DFT results

| Formula | Space group | System | Method | Result |
|---|---|---|---|---|
| Ca2AuGe2Si | Fmmm | 197Au Mössbauer spectrum | r2SCAN | quadrupole splitting (Au) 3.23 mm/s; field gradient Vzz (Au) 30.1 ×10²¹ V/m²; field gradient's asymmetry (Au) 0.27 |
| Au1 Pd9 Pt2 | P4/mmm, tetragonal | 197Au Mössbauer parameters | r2SCAN | quadrupole splitting (Au) 0.21 mm/s; field gradient Vzz (Au) 2.02 ×10²¹ V/m²; field gradient's asymmetry (Au) 0.00 |
| Mg4NiIr | P4/mmm | 193Ir Mössbauer spectrum | r2SCAN | quadrupole splitting (Ir) 2.22 mm/s; field gradient Vzz (Ir) 14.4 ×10²¹ V/m²; field gradient's asymmetry (Ir) 0.00 |
| Ir1 La1 Ni1 | P6̄m2, hexagonal | 193Ir Mössbauer parameters | r2SCAN | quadrupole splitting (Ir) 1.84 mm/s; field gradient Vzz (Ir) 11.9 ×10²¹ V/m²; field gradient's asymmetry (Ir) 0.00 |
| Al5 Au2 La1 | Immm, orthorhombic | 197Au Mössbauer parameters | r2SCAN | quadrupole splitting (Au) -0.13 mm/s; field gradient Vzz (Au) -1.20 ×10²¹ V/m²; field gradient's asymmetry (Au) 0.44 |
| Au1 Ca1 Zn11 | C2/m, monoclinic | 197Au Mössbauer parameters | r2SCAN | quadrupole splitting (Au) -0.31 mm/s; field gradient Vzz (Au) -2.90 ×10²¹ V/m²; field gradient's asymmetry (Au) 0.35 |
| Au2 Bi1 Ga1 | C2/m, monoclinic | 197Au Mössbauer parameters | r2SCAN | quadrupole splitting (Au) 0.64 mm/s; field gradient Vzz (Au) 5.97 ×10²¹ V/m²; field gradient's asymmetry (Au) 0.24 |
| V2RuIr | Cmcm | 193Ir Mössbauer spectrum | r2SCAN | quadrupole splitting (Ir) 0.71 mm/s; field gradient Vzz (Ir) 4.33 ×10²¹ V/m²; field gradient's asymmetry (Ir) 0.60 |
| Au1 Ge3 Sr2 Zn4 | P4̄m2, tetragonal | 197Au Mössbauer parameters | r2SCAN | quadrupole splitting (Au) -0.96 mm/s; field gradient Vzz (Au) -9.06 ×10²¹ V/m²; field gradient's asymmetry (Au) 0.00 |
| CaIrGe2 | Cmcm | 193Ir Mössbauer spectrum | r2SCAN | quadrupole splitting (Ir) 1.71 mm/s; field gradient Vzz (Ir) 10.0 ×10²¹ V/m²; field gradient's asymmetry (Ir) 0.82 |
| Au1 Ba1 Sb3 | P2₁/m, monoclinic | 197Au Mössbauer parameters | r2SCAN+rVV10 | quadrupole splitting (Au) -0.90 mm/s; field gradient Vzz (Au) -8.20 ×10²¹ V/m²; field gradient's asymmetry (Au) 0.48 |
| Ir1 K2 O7 Sm2 | R3̄c, rhombohedral | 193Ir Mössbauer parameters | r2SCAN | quadrupole splitting (Ir) 1.15 mm/s; field gradient Vzz (Ir) 7.46 ×10²¹ V/m²; field gradient's asymmetry (Ir) 0.03 |
| SrAu2ZnSi | I-4m2 | 197Au Mössbauer spectrum | r2SCAN | quadrupole splitting (Au) 2.12 mm/s; field gradient Vzz (Au) 18.2 ×10²¹ V/m²; field gradient's asymmetry (Au) 0.78 |
| Au1 Sn1 V2 | I4/mmm, tetragonal | 197Au Mössbauer parameters | r2SCAN | quadrupole splitting (Au) -2.44 mm/s; field gradient Vzz (Au) -23.0 ×10²¹ V/m²; field gradient's asymmetry (Au) 0.00 |
| Au2 Ba1 Ge1 S4 | C222₁, orthorhombic | 197Au Mössbauer parameters | r2SCAN | quadrupole splitting (Au) -5.02 mm/s; field gradient Vzz (Au) -47.0 ×10²¹ V/m²; field gradient's asymmetry (Au) 0.18 |
| Al1 Au1 S2 | P2/c, monoclinic | 197Au Mössbauer parameters | r2SCAN | quadrupole splitting (Au) -4.01 mm/s; field gradient Vzz (Au) -37.7 ×10²¹ V/m²; field gradient's asymmetry (Au) 0.15 |